Simulation summary

Task: estimate the r2SCAN meta-GGA result for triclinic lithium palladium oxide (Li2Pd3O7) (space group P-1, #2).
Answer: volume 11 Å³/atom

Q: What does the Bethe-Salpeter equation (on r²SCAN's bands) give for monoclinic BaCdSi2O6 (space group C2/c, #15) (gap: HSE06)?
A: The binding energy of the lowest singlet exciton by the Bethe-Salpeter equation is 0.611 eV and the height of the lowest singlet exciton above the lowest triplet is 192.8 meV.

Task: estimate the DFT (PBE) result for triclinic silver fluoride (Ag3F13) (space group P-1, #2).
Answer: volume 18 Å³/atom

Q: What does r2SCAN meta-GGA give for rhombohedral Gd-Rh-Pd-Pb compound GdRh3PdPb (space group R3m, #160)?
A: The largest atomic moment is 7.07 μB, the magnetisation is 0.72 T, the size of the spin polarisation at Fermi level is 22 % and the lead of parallel spins over the best other order is 2 meV per magnetic atom.

Q: What does r²SCAN+rVV10 give for MgAl2SnAs4 (space group I-4)?
A: The formation energy is -0.5 eV/atom.

Q: What does r²SCAN+rVV10 give for monoclinic tantalum niobium tungsten sulfide (TaNb2WS8) (space group Cm, #8)?
A: The formation energy is -1.1 eV/atom.

Q: What does HSE06 hybrid DFT give for Li2BaHfSi2O8 (space group C2/m)?
A: The formation energy is -2.9 eV/atom.

Q: What does HSE06 hybrid DFT give for rhombohedral sodium platinum iodide (Na2PtI6) (space group R3, #146)?
A: The computed least direct gap is 1.99 eV.